{"formula": "Sc3Au2In2", "sg": "#65", "xc": "DFT-r2SCAN", "electrons per atom (filled shells, Sc 3d)": 1.8, "band centre from the Fermi level (filled shells, Sc 3d) [eV]": -1.81, "electrons per atom (filled shells, Au 5d)": 9.6, "band centre from the Fermi level (filled shells, Au 5d) [eV]": -5.21, "electrons per atom (filled shells, In 5s)": 1.2, "band centre from the Fermi level (filled shells, In 5s) [eV]": -5.84}
{"formula": "Ba8Bi5Se", "sg": "#82", "xc": "r2SCAN+rVV10", "electrons per atom (filled shells, Ba 5p)": 6.0, "band centre from the Fermi level (filled shells, Ba 5p) [eV]": -13.44, "electrons per atom (filled shells, Bi 6s)": 1.8, "band centre from the Fermi level (filled shells, Bi 6s) [eV]": -9.35, "electrons per atom (filled shells, Bi 6p)": 4.8, "band centre from the Fermi level (filled shells, Bi 6p) [eV]": -0.81}
{"formula": "RaEuAgS3", "sg": "C2/m", "xc": "r2SCAN+rVV10", "electrons per atom (filled shells, Ag 4d)": 9.8, "band centre from the Fermi level (filled shells, Ag 4d) [eV]": -3.39, "electrons per atom (filled shells, Eu 5d)": 1.7, "electrons per atom (filled shells, Eu 4f)": 6.5, "band centre from the Fermi level (filled shells, Eu 4f) [eV]": -0.70, "electrons per atom (filled shells, S 3p)": 4.9}
{"formula": "NiCu3Zn2", "sg": "#12", "xc": "DFT-r2SCAN", "electrons per atom (filled shells, Ni 3d)": 9.1, "band centre from the Fermi level (filled shells, Ni 3d) [eV]": -1.71, "electrons per atom (filled shells, Cu 3d)": 9.8, "band centre from the Fermi level (filled shells, Cu 3d) [eV]": -3.19, "electrons per atom (filled shells, Zn 3d)": 10, "band centre from the Fermi level (filled shells, Zn 3d) [eV]": -7.76}
{"formula": "EuGa4", "sg": "#139", "xc": "DFT-r2SCAN", "electrons per atom (filled shells, Eu 5d)": 1.6, "band centre from the Fermi level (filled shells, Eu 5d) [eV]": -3.52, "electrons per atom (filled shells, Eu 4f)": 6.9, "band centre from the Fermi level (filled shells, Eu 4f) [eV]": -0.51, "electrons per atom (filled shells, Ga 4s)": 1.0, "band centre from the Fermi level (filled shells, Ga 4s) [eV]": -6.89}
{"formula": "TiNbFeCo", "sg": "#216", "xc": "DFT-r2SCAN", "electrons per atom (filled shells, Ti 3d)": 2.9, "band centre from the Fermi level (filled shells, Ti 3d) [eV]": -2.25, "electrons per atom (filled shells, Nb 4d)": 4.5, "band centre from the Fermi level (filled shells, Nb 4d) [eV]": -2.72, "electrons per atom (filled shells, Fe 3d)": 6.9, "band centre from the Fermi level (filled shells, Fe 3d) [eV]": -2.09}
{"formula": "Pr2CoTiO6", "sg": "P21/c", "xc": "r2SCAN+U", "electrons per atom (filled shells, Pr 5d)": 1.2, "band centre from the valence band top (filled shells, Pr 5d) [eV]": -3.35, "electrons per atom (filled shells, Co 3d)": 7.2, "band centre from the valence band top (filled shells, Co 3d) [eV]": -2.53, "electrons per atom (filled shells, Ti 3d)": 1.9, "band centre from the valence band top (filled shells, Ti 3d) [eV]": -3.69}
{"formula": "MgZn2Fe3O8", "sg": "#166", "xc": "r2SCAN+U", "electrons per atom (filled shells, Zn 3d)": 9.9, "band centre from the Fermi level (filled shells, Zn 3d) [eV]": -4.84, "electrons per atom (filled shells, Fe 3d)": 5.6, "band centre from the Fermi level (filled shells, Fe 3d) [eV]": -6.03, "electrons per atom (filled shells, O 2p)": 5.2, "band centre from the Fermi level (filled shells, O 2p) [eV]": -3.17}
{"formula": "fergusonite NdNbO4", "xc": "DFT-r2SCAN", "electrons per atom (filled shells, Nd 5d)": 1.1, "band centre from the valence band top (filled shells, Nd 5d) [eV]": -2.71, "electrons per atom (filled shells, Nb 4d)": 2.6, "band centre from the valence band top (filled shells, Nb 4d) [eV]": -3.24, "electrons per atom (filled shells, O 2p)": 4.8, "band centre from the valence band top (filled shells, O 2p) [eV]": -1.96}
{"formula": "EuAu2GaAl", "sg": "#129", "xc": "DFT-r2SCAN", "electrons per atom (filled shells, Eu 5d)": 1.7, "band centre from the Fermi level (filled shells, Eu 5d) [eV]": -3.01, "electrons per atom (filled shells, Eu 4f)": 6.8, "band centre from the Fermi level (filled shells, Eu 4f) [eV]": -0.33, "electrons per atom (filled shells, Au 5d)": 9.5, "band centre from the Fermi level (filled shells, Au 5d) [eV]": -5.24}
{"formula": "PbTe3", "sg": "#229", "xc": "r2SCAN+rVV10", "electrons per atom (filled shells, Pb 6s)": 1.9, "band centre from the Fermi level (filled shells, Pb 6s) [eV]": -7.96, "electrons per atom (filled shells, Pb 6p)": 1.9, "electrons per atom (filled shells, Te 5s)": 1.9, "band centre from the Fermi level (filled shells, Te 5s) [eV]": -11.27, "electrons per atom (filled shells, Te 5p)": 4.1}
{"formula": "Ta3Nb2In", "sg": "C2/m", "xc": "DFT-r2SCAN", "electrons per atom (filled shells, Ta 5d)": 3.9, "band centre from the Fermi level (filled shells, Ta 5d) [eV]": -1.78, "electrons per atom (filled shells, Nb 4d)": 4.3, "band centre from the Fermi level (filled shells, Nb 4d) [eV]": -1.73, "electrons per atom (filled shells, In 5s)": 1.0, "band centre from the Fermi level (filled shells, In 5s) [eV]": -6.49}
{"formula": "HfAu2Zn", "sg": "#123", "xc": "DFT-r2SCAN", "electrons per atom (filled shells, Hf 5d)": 3.2, "band centre from the Fermi level (filled shells, Hf 5d) [eV]": -2.79, "electrons per atom (filled shells, Au 5d)": 9.6, "band centre from the Fermi level (filled shells, Au 5d) [eV]": -5.31, "electrons per atom (filled shells, Zn 3d)": 10, "band centre from the Fermi level (filled shells, Zn 3d) [eV]": -7.84}
{"formula": "La5Ga2Sb", "sg": "#140", "xc": "DFT-r2SCAN", "electrons per atom (filled shells, Ga 4p)": 2.1, "band centre from the Fermi level (filled shells, Ga 4p) [eV]": -1.21, "electrons per atom (filled shells, Sb 5s)": 1.5, "band centre from the Fermi level (filled shells, Sb 5s) [eV]": -9.46, "electrons per atom (filled shells, Sb 5p)": 3.7, "band centre from the Fermi level (filled shells, Sb 5p) [eV]": -2.80}
{"formula": "NaCoMnCl6", "sg": "#15", "xc": "r2SCAN+U", "electrons per atom (filled shells, Co 3d)": 7.2, "band centre from the valence band top (filled shells, Co 3d) [eV]": -3.02, "electrons per atom (filled shells, Mn 3d)": 5.0, "band centre from the valence band top (filled shells, Mn 3d) [eV]": -3.77, "electrons per atom (filled shells, Cl 3p)": 5.6, "band centre from the valence band top (filled shells, Cl 3p) [eV]": -2.12}
{"formula": "Fr4ZnBi2", "sg": "#20", "xc": "r2SCAN+rVV10", "electrons per atom (filled shells, Zn 3d)": 10, "band centre from the valence band top (filled shells, Zn 3d) [eV]": -7.12, "electrons per atom (filled shells, Bi 6s)": 1.9, "band centre from the valence band top (filled shells, Bi 6s) [eV]": -9.99, "electrons per atom (filled shells, Bi 6p)": 4.6, "band centre from the valence band top (filled shells, Bi 6p) [eV]": -1.02}
{"formula": "LaCuGa", "sg": "#62", "xc": "DFT-r2SCAN", "electrons per atom (filled shells, La 5d)": 2.3, "band centre from the Fermi level (filled shells, La 5d) [eV]": -2.17, "electrons per atom (filled shells, La 4f)": 0.2, "band centre from the Fermi level (filled shells, La 4f) [eV]": -1.46, "electrons per atom (filled shells, Cu 3d)": 9.6, "band centre from the Fermi level (filled shells, Cu 3d) [eV]": -3.13}
{"formula": "LaY2Cu", "sg": "#123", "xc": "DFT-r2SCAN", "electrons per atom (filled shells, Cu 3d)": 9.7, "band centre from the Fermi level (filled shells, Cu 3d) [eV]": -3.22}
{"formula": "Bi2Sn4Se7", "sg": "#12", "xc": "r2SCAN+rVV10", "electrons per atom (filled shells, Bi 6s)": 1.9, "band centre from the Fermi level (filled shells, Bi 6s) [eV]": -11.16, "electrons per atom (filled shells, Bi 6p)": 2.3, "electrons per atom (filled shells, Sn 5s)": 1.9, "band centre from the Fermi level (filled shells, Sn 5s) [eV]": -6.11, "electrons per atom (filled shells, Sn 5p)": 1.8}
{"formula": "La9CSb5O4", "sg": "#85", "xc": "r2SCAN+rVV10", "electrons per atom (filled shells, Sb 5s)": 1.5, "band centre from the Fermi level (filled shells, Sb 5s) [eV]": -8.73, "electrons per atom (filled shells, Sb 5p)": 3.9, "band centre from the Fermi level (filled shells, Sb 5p) [eV]": -1.85, "electrons per atom (filled shells, O 2p)": 4.7, "band centre from the Fermi level (filled shells, O 2p) [eV]": -4.63}
{"formula": "TiNbPdZn", "sg": "#99", "xc": "DFT-r2SCAN", "electrons per atom (filled shells, Zn 3d)": 10, "band centre from the Fermi level (filled shells, Zn 3d) [eV]": -7.38}
{"formula": "Sc2AgZn3", "sg": "#69", "xc": "DFT-r2SCAN", "electrons per atom (filled shells, Sc 3d)": 2.1, "band centre from the Fermi level (filled shells, Sc 3d) [eV]": -1.70, "electrons per atom (filled shells, Ag 4d)": 9.8, "band centre from the Fermi level (filled shells, Ag 4d) [eV]": -5.33, "electrons per atom (filled shells, Zn 3d)": 10, "band centre from the Fermi level (filled shells, Zn 3d) [eV]": -7.33}
{"formula": "Sr2PdZn3Ga4", "sg": "#115", "xc": "DFT-r2SCAN", "electrons per atom (filled shells, Pd 4d)": 9.4, "band centre from the Fermi level (filled shells, Pd 4d) [eV]": -3.21, "electrons per atom (filled shells, Zn 3d)": 9.9, "band centre from the Fermi level (filled shells, Zn 3d) [eV]": -7.51, "electrons per atom (filled shells, Ga 4s)": 1.5, "band centre from the Fermi level (filled shells, Ga 4s) [eV]": -6.22}
{"formula": "Sr2TiSnO6", "sg": "#225", "xc": "DFT-r2SCAN", "electrons per atom (filled shells, O 2p)": 5.1, "band centre from the valence band top (filled shells, O 2p) [eV]": -2.10}